When the Sb_Ge defect in SrCu₂GeS₄ [P3₂21, no. 154] is calculated with r²SCAN with HSE06 band edges, the (0/+1) donor level above the valence band is 1.17 eV, the (0/+1) donor level below the conduction band is 1.22 eV, the (−1/0) acceptor level above the valence band is 1.37 eV and the (−1/0) acceptor level below the conduction band is 1.02 eV.
When the Sm_Hf defect in Hf₂ON₂ [I4/mmm, no. 139] is calculated with r²SCAN with HSE06 band edges (remark: further charges may be stable; 4f levels left out), the (−1/0) acceptor level above the valence band is 0.10 eV and the (−1/0) acceptor level below the conduction band is 2.93 eV.
We ran r²SCAN with HSE06 band edges on the Br_S defect in marcasite FeS₂ [Pnnm, no. 58] (under the most favorable growth conditions for the defect) and found that its E_f(q = +1, EF = E_VBM) is 1.62 eV, its E_f(q = 0, EF = E_VBM) is 2.94 eV, its E_f(q = -1, EF = E_VBM) is 4.76 eV and its E_f(q = -2, EF = E_VBM) is 7.20 eV.
When the Vac_P defect in AgPS [Pnma, no. 62] is calculated with DD-RSH-CAM, the (0/+1) donor level above the valence band is 0.55 eV, the (0/+1) donor level below the conduction band is 0.44 eV, the (−1/0) acceptor level above the valence band is 0.74 eV and the (−1/0) acceptor level below the conduction band is 0.26 eV.